Calculated properties

The (110) surface of Au3Cu2 [I4/mmm] (4.0 Å film) was studied in HSE06 (remark: doubtful), where its density of states within about 0.2 eV of the Fermi energy equals 0.240 states/eV per atom. Within r²SCAN+SOC, monoclinic CaNb11Au4 [#9] (far configuration) is found to have a density of states within about 0.4 eV of the Fermi energy of 0.953 states/eV per atom. the (110) monoclinic Pt5Cu surface [#12] (10.7 Å slab) was studied in optB88-vdW, where its density of states within about 0.2 eV of the Fermi energy equals 1.317 states/eV per atom. Within HSE06, the (110) tetragonal CoPtNi2Al4 surface [#99] (8.1 Å slab) (remark: doubtful: it includes the strain energy of another functional's geometry) is found to have a surface energy per unit area of 1.59 J/m².